First-principles data

Q: What does r2SCAN+rVV10 give for t-phase (P42/nmc) Hf0.5Zr0.5O2 with Al and Gd dopants on 3.12% and 3.12% of the cation sites and compensating vacancies on 1.56% of the O sublattice (stress-free, one quasi-random Hf15Zr15AlGdO63 cell)?
A: The effective coordination number (ECN) of Gd is 7.8, the average bond distance of Gd to its bonded neighbors is 2.349 angstrom, the effective coordination number (ECN) of O is 3.2 and the average bond distance of O to its bonded neighbors is 2.127 angstrom.